{"compound": "Co8NiAg", "space_group": "P3m1", "system": "+3% biaxial strain in the (11-20) plane", "method": "DFT (LDA)", "density of states within about 0.2 eV of the Fermi level [states/eV per atom]": 0.886, "spin polarisation near the Fermi level [%]": -61.15, "largest spin moment on one atom [μB]": 1.596}
{"compound": "Bi3RuTi2O9", "space_group": "#164", "method": "DFT-r2SCAN", "formation energy [eV/atom]": -1.76}
{"compound": "Mn2Co3PtNi2", "space_group": "#25", "method": "OFR2", "net magnetic moment [μB/atom]": 1.70}
{"compound": "Sr4TeSe3", "space_group": "#123", "method": "DFT-HSE06", "volume [Å³/atom]": 32.6}
{"compound": "In3S4", "space_group": "#65", "system": "under uniaxial strain of -2% in the [010] direction", "method": "DFT-PBEsol", "remark": "doubtful", "energy relative to the unstrained cell [meV/atom]": 2.998}
{"compound": "Mg6SnO8", "space_group": "#225", "system": "biaxially strained by -0.75% in the (001) plane", "method": "rigid-ion Morse (force field)", "energy relative to the unstrained cell [meV/atom]": 0.867, "mean in-plane stress, positive in tension [GPa]": -1.774}
{"compound": "Mg3TaAu4", "space_group": "#123", "method": "DFT-r2SCAN", "density of states within about 0.2 eV of the Fermi level [states/eV per atom]": 0.367, "shear modulus (Hill average) [GPa]": 46.34, "Young's modulus (Hill average) [GPa]": 122.3, "elastic constant C11 [GPa]": 158.3, "elastic constant C12 [GPa]": 89.57, "elastic constant C13 [GPa]": 97.26}
{"compound": "Mn8Ga", "space_group": "I4/mmm", "method": "MACE-MPA-0 (machine-learned potential)", "remark": "without LO-TO splitting", "highest zone-center phonon frequency [cm-1]": 214}